Calculated properties

With PBE+D3(BJ), we obtain for a sheet of PtO2 (P63mc) (2 layers) an electron affinity of 5.43 eV.
With PBE+D3(BJ), we obtain for the (100) GeSiO4 surface (No. 31) (7.0 Å film) an electron affinity of 5.89 eV.
Calculations on the (100) Zn3S2Se surface (No. 44) (3.8 Å film) with DFT (LDA) yield an electron affinity of 3.46 eV.
Calculations on the (010) surface of GaAlAs2 (Cm) (4.0 Å film) with HSE06@PBE yield an electron affinity of 3.41 eV.
With DFT-r2SCAN, we obtain for a 2D slab of SiP (No. 12) (2 layers) an electron affinity of 3.99 eV.
Calculations on the (100) PbRuO4 surface (No. 113) (4.7 Å film) with DFT-PBEsol yield an electron affinity of 5.18 eV.
Calculations on a sheet of HfSSe (P3m1) (4 layers) with PBE+D3(BJ) yield an electron affinity of 5.08 eV.
With PBE+D3, we obtain for the (010) orthorhombic MgGeN2 surface (10.0 Å film) an electron affinity of 3.07 eV.